gaseous Ni(NH2)2, name: diamidonickel | G0W0@ωB97X-D3(BJ)//ωB97X-D3(BJ) (remark: not checked against measurements) | binding energy of occupied level 1 counted down from the HOMO, degenerate levels counted once 8.6 eV | binding energy of occupied level 2 counted down from the HOMO, degenerate levels counted once 8.7 eV | binding energy of occupied level 3 counted down from the HOMO, degenerate levels counted once 9.7 eV | binding energy of occupied level 4 counted down from the HOMO, degenerate levels counted once 9.7 eV | binding energy of occupied level 5 counted down from the HOMO, degenerate levels counted once 9.8 eV | binding energy of occupied level 6 counted down from the HOMO, degenerate levels counted once 10.3 eV
gaseous BEtCl2, name: dichloro(ethyl)borane | G0W0@ωB97X-D3(BJ)//ωB97X-D3(BJ) | binding energy of occupied level 1 counted down from the HOMO, degenerate levels counted once 11.6 eV | binding energy of occupied level 2 counted down from the HOMO, degenerate levels counted once 12.1 eV | binding energy of occupied level 3 counted down from the HOMO, degenerate levels counted once 12.8 eV | binding energy of occupied level 4 counted down from the HOMO, degenerate levels counted once 13.0 eV | binding energy of occupied level 5 counted down from the HOMO, degenerate levels counted once 13.5 eV | binding energy of occupied level 6 counted down from the HOMO, degenerate levels counted once 13.5 eV